Calculated properties

According to r2SCAN+rVV10, orthorhombic Sr2GeSe2S2 (Ama2) (300 K) has a lattice thermal conductivity κ_L of 1.1 W/(m·K), a lattice contribution to thermal conductivity in the isotopically pure limit of 1.1 W/(m·K), a lattice thermal conductivity of a polycrystal with 100 nm grains of 0.85 W/(m·K), a phononic thermal diffusivity of 0.76 mm²/s, an isochoric heat capacity per unit volume of 1.45 MJ/(m³ K) and a heat-capacity-weighted relative anharmonic linewidth (% of phonon frequency) of 2.4.